Simulation summary

Al4BaCu9 in I4/mcm | r2SCAN | incompressibility: 106 GPa
CuRh2Ti in P42/mmc | r2SCAN | shear modulus G: 97 GPa | elastic modulus (E): 253 GPa